At the r2SCAN level, Li₂MnSnS₄ (Pc, #7) shows a Mn-projected spin moment magnitude from a calculation with spin-orbit coupling of 4.19 Bohr magnetons.